formula & system & theory & remark & isotropic hyperfine constant a(²⁹Si) [MHz] & A$_{dip}$(²⁹Si) (A∥ = A$_{iso}$ + 2A_dip) [MHz] \\
\hline
4H-silicon carbide & Si antisite on the C site paired with a Ti-on-Si substitution (SiC–TiSi), 4H polytype, charge -1, spin 1/2, on the quasi-cubic site of C and the quasi-cubic site of Si, about Cs symmetry, nucleus: Si with 3 Si at 2.17 Å and 1 Ti at 2.35 Å, part of the defect, 2.35 Å from the atom with the most spin & PBEsol on HSE06 geometries & the isotropic part lacks core polarization & 16.4 & 0.20 \\
silicon & substitutional Au paired with Cr in an interstitial position ($\mathrm{Au_{Si}}$–$\mathrm{Cr_{i}}$), charge 0, spin 3/2, about C3v symmetry, nucleus: Si with 4 Si at 2.32 to 2.35 Å, 4.83 Å from the atom with the most spin, mean of 3 alike & DD-PBE0 on HSE06 geometries & may be spin-contaminated; sensitive to the k-mesh; the isotropic part lacks core polarization & -9.36 & -0.33 \\